Relaxed structures from a DFT study of the reaction O-H* + SiH3(NiPr2) → O-SiH3* + HNiPr2 (first ligand exchange) on AlN(10-10), with one OH on each top Al and one H on each top N

They can include metastable forms and reference structures, such as a clean host or a free molecule. Learned potentials proposed many of the starting structures, and made any amorphous part.

A slab (Al48C6H41N49O12Si), relaxed in r2SCAN+rVV10 with the first 66 atoms held:
157
Lattice="10.556 0 0 -4.6852 8.7729 0 0 0 32.5" pbc="T T F"
H 3.759 1.331 6
H 6.495 2.793 6.001
H -1.322 4.256 6
H 1.415 5.717 6.001
H 4.154 7.18 6
H -3.665 8.642 6.001
O 1.744 0.235 6.521
O 4.482 1.697 6.521
O 7.219 3.159 6.521
O -0.599 4.622 6.521
O 2.139 6.083 6.521
O 4.877 7.546 6.521
H 8.129 1.276 7.295
H 0.311 2.738 7.295
H 3.048 4.2 7.295
H 5.787 5.662 7.295
H -2.032 7.125 7.295
H 0.706 8.587 7.295
Al 1.382 0.71 8.15
N 8.305 0.917 8.241
Al 4.12 2.172 8.15
N 0.487 2.38 8.241
Al 6.857 3.634 8.15
N 3.225 3.842 8.241
Al -0.961 5.096 8.15
N 5.963 5.304 8.241
Al 1.777 6.558 8.15
N -1.856 6.766 8.241
Al 4.515 8.02 8.15
N 0.882 8.228 8.241
Al 6.636 0.75 9.088
N 3.014 0.944 9.072
Al -1.182 2.212 9.088
N 5.751 2.406 9.072
Al 1.556 3.675 9.088
N 8.489 3.868 9.072
Al 4.293 5.137 9.088
N 0.671 5.33 9.072
Al -3.525 6.599 9.088
N 3.409 6.792 9.072
Al -0.787 8.061 9.088
N -4.409 8.254 9.072
N 6.924 0.212 10.868
Al 2.738 1.462 10.861
N -0.894 1.675 10.868
Al 5.475 2.924 10.861
N 1.844 3.137 10.868
Al -2.343 4.386 10.861
N 4.582 4.599 10.868
Al 0.395 5.848 10.861
N -3.237 6.061 10.868
Al 3.133 7.31 10.861
N -0.499 7.523 10.868
Al -4.685 8.772 10.861
Al 5.278 0 11.768
N 1.645 0.212 11.762
Al 8.015 1.463 11.768
N 4.383 1.674 11.762
Al 0.197 2.925 11.768
N 7.121 3.137 11.762
Al 2.935 4.387 11.768
N -0.697 4.599 11.762
Al 5.673 5.849 11.768
N 2.041 6.061 11.762
Al -2.145 7.311 11.768
N 4.778 7.523 11.762
Al 1.369 0.732 13.553
N 8.295 0.944 13.554
Al 4.105 2.192 13.552
N 0.476 2.407 13.558
Al 6.844 3.657 13.551
N 3.21 3.866 13.557
Al -0.974 5.118 13.553
N 5.95 5.33 13.555
Al 1.763 6.58 13.553
N -1.866 6.794 13.56
Al 4.501 8.042 13.55
N 0.867 8.253 13.56
N 5.752 2.405 14.449
N 3.41 6.791 14.448
N -4.409 8.254 14.45
Al 6.648 0.733 14.451
N 3.015 0.942 14.456
Al -1.17 2.193 14.456
Al 1.567 3.656 14.462
N -2.066 3.867 14.451
Al 4.303 5.116 14.455
N 0.671 5.331 14.457
Al 7.041 6.58 14.456
Al -0.776 8.04 14.47
Al -0.01 0.018 16.229
N 6.932 0.217 16.231
Al 2.728 1.482 16.235
N -0.891 1.675 16.242
Al 5.464 2.944 16.229
Al 8.2 4.409 16.229
N 4.578 4.597 16.239
Al 0.384 5.869 16.24
N 7.314 6.061 16.239
Al 3.124 7.332 16.226
N 1.842 3.138 16.253
N -0.501 7.525 16.27
N 1.658 0.19 17.081
N 4.399 1.649 17.081
N 7.135 3.112 17.075
N -0.687 4.574 17.079
N 2.059 6.036 17.078
N 4.794 7.497 17.076
Al 8.028 1.442 17.158
Al 0.202 2.904 17.166
Al 2.947 4.364 17.171
Al 5.679 5.822 17.163
Al -2.148 7.284 17.184
Al 0.619 8.757 17.169
H 1.446 0.545 18.02
H 4.206 1.998 18.027
H 6.934 3.455 18.022
H -0.895 4.912 18.026
H 1.874 6.393 18.023
H 4.597 7.837 18.024
O 8.234 0.887 18.793
O 0.372 2.335 18.799
O 3.172 3.816 18.805
O 5.829 5.238 18.793
O -2.071 6.65 18.783
O 0.962 8.26 18.793
H 1.753 8.663 19.178
H 8.957 1.283 19.293
H 1.056 2.741 19.342
H 3.92 4.218 19.266
H 6.547 5.639 19.299
H -1.608 6.992 19.57
H 0.341 5.899 19.655
H 2.113 0.276 20.078
H 4.535 0.209 20.734
H -0.421 4.715 20.736
C 0.364 5.471 20.656
H 2.715 1.769 20.813
H 1.328 4.975 20.793
C 2.491 0.717 21.001
H -3.727 7.064 21.284
C 3.754 0.012 21.476
N -1.098 7.311 21.484
H 0.968 7.318 21.509
H 1.689 0.675 21.744
C 0.181 6.578 21.689
H -2.449 5.129 21.924
Si -2.567 6.598 22.08
H 4.317 1.665 22.749
C 4.203 0.581 22.821
H 5.163 0.169 23.134
C 0.353 6.028 23.105
H 1.357 5.618 23.233
H -0.354 5.217 23.298
H -2.871 6.885 23.512
H 3.467 0.367 23.601
H 0.198 6.799 23.86

A slab (Al48H26N48O12Si), relaxed in r2SCAN+rVV10 with the first 66 atoms held:
135
Lattice="10.556 0 0 -4.6852 8.7729 0 0 0 32.5" pbc="T T F"
H 3.759 1.331 6
H 6.495 2.793 6.001
H -1.322 4.256 6
H 1.415 5.717 6.001
H 4.154 7.18 6
H -3.665 8.642 6.001
O 1.744 0.235 6.521
O 4.482 1.697 6.521
O 7.219 3.159 6.521
O -0.599 4.622 6.521
O 2.139 6.083 6.521
O 4.877 7.546 6.521
H 8.129 1.276 7.295
H 0.311 2.738 7.295
H 3.049 4.2 7.295
H 5.787 5.662 7.295
H -2.032 7.125 7.295
H 0.706 8.587 7.295
Al 1.382 0.71 8.15
N 8.305 0.917 8.241
Al 4.12 2.172 8.15
N 0.487 2.38 8.241
Al 6.857 3.634 8.15
N 3.225 3.842 8.241
Al -0.961 5.096 8.15
N 5.963 5.304 8.241
Al 1.777 6.558 8.15
N -1.856 6.766 8.241
Al 4.515 8.021 8.15
N 0.882 8.228 8.241
Al 6.636 0.75 9.088
N 3.014 0.944 9.072
Al -1.182 2.212 9.088
N 5.751 2.406 9.072
Al 1.556 3.675 9.088
N 8.489 3.868 9.072
Al 4.293 5.137 9.088
N 0.671 5.33 9.072
Al -3.525 6.599 9.088
N 3.409 6.792 9.072
Al -0.787 8.061 9.088
N -4.409 8.254 9.072
Al 0 -0.001 10.861
N 6.924 0.212 10.868
Al 2.738 1.462 10.861
N -0.894 1.675 10.868
Al 5.475 2.924 10.861
N 1.844 3.137 10.868
Al -2.343 4.386 10.861
N 4.582 4.599 10.868
Al 0.395 5.848 10.861
N -3.237 6.061 10.868
Al 3.133 7.31 10.861
N -0.499 7.523 10.868
Al 5.278 0.001 11.768
N 1.645 0.212 11.762
Al 8.015 1.463 11.768
N 4.383 1.675 11.762
Al 0.197 2.925 11.768
N 7.121 3.137 11.762
Al 2.935 4.387 11.768
N -0.697 4.599 11.762
Al 5.673 5.849 11.768
N 2.041 6.061 11.762
Al -2.145 7.311 11.768
N 4.778 7.523 11.762
Al 1.369 0.731 13.552
N 8.294 0.944 13.555
Al 4.106 2.193 13.552
N 0.475 2.406 13.556
Al 6.844 3.656 13.552
N 3.212 3.867 13.556
Al -0.975 5.118 13.552
N 5.95 5.33 13.557
Al 1.764 6.58 13.552
N -1.868 6.792 13.56
Al 4.501 8.042 13.552
N 0.869 8.254 13.558
Al 6.648 0.732 14.456
N 3.015 0.942 14.452
Al -1.171 2.194 14.456
N 5.752 2.405 14.451
Al 1.567 3.655 14.456
N -2.066 3.869 14.454
Al 4.304 5.117 14.457
N 0.671 5.33 14.453
Al 7.041 6.579 14.459
N 3.41 6.791 14.451
Al -0.775 8.041 14.462
N -4.408 8.253 14.452
Al 10.544 0.02 16.231
N 6.929 0.215 16.238
Al 2.729 1.483 16.231
N -0.893 1.676 16.241
Al 5.464 2.943 16.231
N 1.844 3.137 16.241
Al 8.2 4.408 16.234
N 4.579 4.598 16.243
Al 0.388 5.87 16.233
N 7.316 6.063 16.25
Al 3.123 7.33 16.231
N -0.5 7.522 16.256
N 1.658 0.192 17.079
N 4.399 1.647 17.078
N 7.135 3.112 17.079
N -0.682 4.574 17.078
N 2.057 6.035 17.079
N 4.794 7.499 17.08
Al 8.028 1.44 17.164
Al 0.21 2.898 17.161
Al 2.943 4.362 17.168
Al 5.676 5.824 17.171
Al -2.139 7.296 17.169
Al 0.611 8.753 17.17
H 1.461 0.54 18.024
H 4.198 1.991 18.024
H 6.93 3.448 18.028
H -0.846 4.883 18.04
H 1.858 6.386 18.024
H 4.588 7.85 18.024
O 8.241 0.884 18.794
O 0.393 2.345 18.794
O 3.118 3.778 18.792
O 5.803 5.221 18.793
O -1.982 6.801 18.805
O 0.878 8.2 18.785
H 8.953 1.29 19.302
H 1.099 2.747 19.314
H 3.821 4.175 19.317
H 1.595 8.606 19.286
H 6.417 5.626 19.411
H -0.13 5.863 20.305
Si -1.366 6.692 20.302
H -1.113 8.008 20.934
H -2.377 5.973 21.133
